At the HSE06 on r²SCAN geometries level, a Ga atom (bonded to 4 O and 1 H; to 5 O without the defect; 2.06 Å from the defect) at an O vacancy holding one H (charge +1; as H on metal; the missing O was bonded to 1 Ga and 3 Zn; nearest metals Zn at 1.7 Å, Zn at 2.0 Å, Ga at 2.1 Å, Zn at 2.9 Å and Ga at 3.4 Å) in amorphous gallium zinc oxide with an atomic Ga:Zn ratio of 1:1 (remark: such values missed their lab check; a learned potential made the glass) shows a ⁷¹Ga quadrupole coupling constant (C_Q) of 29.3 MHz. According to r²SCAN, a Ga atom (bonded to 4 O at 1.81 to 1.94 Å) in glassy Ga2O3 (quenched, defect-free, sample ID 7) (remark: such values missed their lab check; a learned potential made the glass) has a ⁷¹Ga quadrupole coupling constant (C_Q) of 14.7 MHz and an EFG asymmetry parameter η of 0.27. According to r²SCAN, a Ga atom (bonded to 4 O at 1.80 to 1.90 Å) (the lower in coupling of 2 such) in amorphous gallium zinc oxide with an atomic Ga:Zn ratio of 2:1 (quenched, defect-free, sample ID 6) (remark: such values missed their lab check; a learned potential made the glass) has a ⁷¹Ga quadrupole coupling constant (C_Q) of -23.6 MHz and an EFG asymmetry parameter η of 0.57. At the LAK on r²SCAN geometries level, a Ga atom (bonded to 4 O and 1 H; to 4 O without the defect; 1.81 Å from the defect) at an O vacancy with one H 2.1 Å away (charge -1; as H on metal; the missing O was bonded to 3 Ga; the metals nearest to the vacant site are Ga at 1.5 Å, Ga at 1.7 Å, Ga at 2.5 Å, Ga at 3.5 Å and Zn at 3.5 Å) in amorphous gallium zinc oxide with an atomic Ga:Zn ratio of 5:1 (remark: such values missed their lab check; a learned potential made the glass; metals trap two of the electrons) shows a ⁷¹Ga quadrupole coupling constant (C_Q) of -17.6 MHz. According to r²SCAN, a Ga atom (bonded to 5 O; 3.92 Å from the defect) at an O vacancy (charge 0; the missing O was bonded to 2 Ga; nearest metals Ga at 1.7 Å, Ga at 1.7 Å, Zn at 2.7 Å, Ga at 2.9 Å and Zn at 3.1 Å) in amorphous indium gallium zinc oxide with an atomic ratio of In:Ga:Zn = 1:4:1 (remark: such values missed their lab check; a learned potential made the glass; the sign means little, as η is near 1) has a ⁷¹Ga quadrupole coupling constant (C_Q) of 18.6 MHz and an EFG asymmetry parameter η of 0.99. At the LAK on r²SCAN geometries level, a Ga atom (bonded to 4 O; 3.73 Å from the defect) at an O vacancy (charge +2; the missing O was bonded to 1 In and 2 Ga; nearest metals Ga at 2.1 Å, Ga at 2.4 Å, In at 2.5 Å, Ga at 3.6 Å and Ga at 3.6 Å) in amorphous indium gallium oxide with an atomic In:Ga ratio of 1:5 (remark: such values missed their lab check; a learned potential made the glass; includes a lasting rearrangement of the glass) shows a ⁷¹Ga quadrupole coupling constant (C_Q) of -10.5 MHz. At the LAK on r²SCAN geometries level, a Ga atom (bonded to 5 O; 3.08 Å from the defect) at interstitial H (charge +1; as a hydroxyl; nearest metals Ga at 2.4 Å, Zn at 2.5 Å, Ga at 2.8 Å, Zn at 2.9 Å and Ga at 3.1 Å) in amorphous In-Ga-Zn oxide (In:Ga:Zn = 3:2:1) (remark: such values missed their lab check; a learned potential made the glass) shows a ⁷¹Ga quadrupole coupling constant (C_Q) of 5.6 MHz. According to LAK on r²SCAN geometries, a Ga atom (bonded to 4 O; 3.72 Å from the defect) at interstitial H (charge -1; as H on metal; nearest metals Ga at 1.8 Å, In at 2.1 Å, In at 2.4 Å, In at 3.3 Å and Ga at 3.5 Å) in amorphous In-Ga oxide (In:Ga = 1:2) (remark: such values missed their lab check; a learned potential made the glass; usually not the lowest form at this charge; includes a lasting rearrangement of the glass) has a ⁷¹Ga quadrupole coupling constant (C_Q) of 22.9 MHz. According to LAK on r²SCAN geometries, a Ga atom (bonded to 4 O; 3.43 Å from the defect) at interstitial H (charge -1; as H on metal; nearest metals Ga at 1.6 Å, In at 2.1 Å, Ga at 3.0 Å, Ga at 3.1 Å and Ga at 3.4 Å) in amorphous In-Ga oxide (In:Ga = 2:1) (remark: such values missed their lab check; a learned potential made the glass; usually not the lowest form at this charge) has a ⁷¹Ga quadrupole coupling constant (C_Q) of 23.7 MHz. According to HSE06 on r²SCAN geometries, a Ga atom (bonded to 4 O; 3.64 Å from the defect) at an O vacancy (charge 0; the missing O was bonded to 1 In and 2 Ga; nearest metals Ga at 1.4 Å, Ga at 1.5 Å, In at 3.3 Å, In at 3.4 Å and Ga at 3.5 Å) in amorphous indium gallium zinc oxide with an atomic ratio of In:Ga:Zn = 1:2:1 (remark: such values missed their lab check; a learned potential made the glass; includes a lasting rearrangement of the glass) has a ⁷¹Ga quadrupole coupling constant (C_Q) of -24.9 MHz. According to HSE06 on r²SCAN geometries, a Ga atom (neighbours O at 1.77, 1.83, 1.86 and 1.88 Å; nearest metal Ga at 3.03 Å; 2.3 Å from the defect) at interstitial H (charge +1; as a hydroxyl; nearest metals Ga at 2.3 Å, Zn at 2.5 Å, In at 2.6 Å, Ga at 3.0 Å and In at 3.2 Å) in amorphous indium gallium zinc oxide with an atomic ratio of In:Ga:Zn = 2:3:1 (remark: such values missed their lab check; a learned potential made the glass) has a ⁷¹Ga quadrupole coupling constant (C_Q) of -12.8 MHz and an EFG asymmetry parameter η of 0.30. According to r²SCAN, a Ga atom (neighbours O at 1.83, 1.88 and 1.89 Å; H at 1.62 Å; nearest metal Zn at 2.82 Å; 1.62 Å from the defect) at an O vacancy holding one H (charge -1; as H on metal; the missing O was bonded to 1 Ga and 3 Zn; nearest metals Ga at 1.8 Å, Zn at 2.1 Å, Zn at 2.2 Å, Zn at 2.8 Å and Zn at 3.2 Å) in amorphous gallium zinc oxide with an atomic Ga:Zn ratio of 1:2 (remark: such values missed their lab check; a learned potential made the glass; metals trap two of the electrons, and in HSE06 such forms are almost never as stable as charge +1) has a ⁷¹Ga quadrupole coupling constant (C_Q) of 14.1 MHz and an EFG asymmetry parameter η of 0.41. At the LAK on r²SCAN geometries level, a Ga atom (bonded to 4 O; 3.52 Å from the defect) at an O vacancy with one H 3.6 Å away (charge -1; as H on metal; the missing O was bonded to 1 Ga and 3 Zn; the metals nearest to the vacant site are Zn at 1.2 Å, Ga at 1.6 Å, Zn at 2.4 Å, Ga at 3.0 Å and Ga at 3.5 Å) in amorphous indium gallium zinc oxide with an atomic ratio of In:Ga:Zn = 1:3:2 (remark: such values missed their lab check; a learned potential made the glass; metals trap two of the electrons, and in HSE06 such forms are almost never as stable as charge +1) shows a ⁷¹Ga quadrupole coupling constant (C_Q) of 20.6 MHz.